Computed values

[DD-PBE0 on HSE06 geometries] alpha-quartz SiO2 in P3221, Os on Si's site, charge +2, spin 1, about C2 symmetry, nucleus: Os with 4 O at 1.77 to 1.78 Å, part of the defect and with the most spin (remark: transition-metal guests' couplings missed their lab check; the ground state is unsure; much of the isotropic part may be the PAW potential's error; the PAW potential made test molecules' isotropic parts too large; the orbital term is left out, and may be large; the isotropic part lacks core polarization): ¹⁸⁹Os isotropic hyperfine coupling constant = -409 MHz